Simulation summary

r2SCAN and r2SCAN+rVV10 gives CsTbSiS4 (P212121) a highest polar longitudinal frequency of 588 cm-1.
r²SCAN predicts that tetragonal Cu6MoSe8Ti (No. 111) (remark: may be too low, without LO-TO splitting) has a highest phonon frequency of 347 cm-1.
r²SCAN predicts that Sr2Cu(BO3)2 (P21/c) (at 300 K) has a lattice thermal conductivity of 3.5 W/(m K), an isotopically pure lattice thermal conductivity of 3.6 W/(m K), a lattice thermal conductivity in 100 nm grains of 2.6 W/(m K), a lattice thermal diffusivity of 1.5 mm²/s, an isochoric heat capacity of 2.30 MJ/(m³ K) and a heat capacity weighted anharmonic linewidth percent of frequency of 2.3.
r2SCAN+rVV10 predicts that GeAs4Se7 (P-3m1) has a nearest neighbours (As–Se) of 2.62 Å and a nearest neighbours (Ge–Se) of 2.75 Å.